Calculated properties

HSE06 on r2SCAN geometries predicts that an O atom (bonded to 3 Ga; 3.81 Å from the defect) at interstitial H (charge +1; as a hydroxyl; nearest metals Ga at 2.4 Å, Ga at 2.4 Å, Ga at 2.5 Å, Ga at 2.5 Å and Ga at 2.6 Å) in Ga2O3 in the amorphous phase (remark: such values missed their lab check; a learned potential made the glass) has an oxygen-17 quadrupolar coupling C_Q of 6.03 MHz.
DFT-HSE06 predicts that the complex formed by a substitutional Si impurity at the Al site and a substitutional Li impurity at the Al site in wurtzite aluminium nitride (charge 0, spin 1/2, about C1 symmetry, nucleus: N with 3 Al at 1.88 to 1.89 Å and 1 Li at 2.36 Å, with the most spin) has a p contribution to the site's PAW-sphere spin magnetisation of 0.488 electrons.